elpasolite cesium sodium lanthanum chloride by time-dependent LDA -> energy of the dominant peak in the electron energy-loss spectrum from time-dependent DFT 22.4 eV
MoAlB MAB phase by time-dependent LDA -> energy of the dominant peak in the electron energy-loss spectrum from time-dependent DFT 21.9 eV
titanium trihydride (TiH$_{3}$) [Fm-3m] by time-dependent r2SCAN -> energy of the dominant peak in the electron energy-loss spectrum from time-dependent DFT 22.2 eV
La-Zr-Os-Ir compound LaZr$_{2}$Os$_{5}$Ir [I4mm] by time-dependent LDA -> energy of the dominant peak in the electron energy-loss spectrum from time-dependent DFT 29.3 eV